1. Ru₅Pt₃Ni₂ [P2/m, no. 10]: DFT-LDA mass per unit volume 15.29 g/cm³, ⟨dNN⟩ 2.536 Å, length of lattice vector a 6.469 Å, lattice parameter b 2.647 Å, cell length c 7.981 Å, angle between the a and c axes of the conventional cell 106.2 °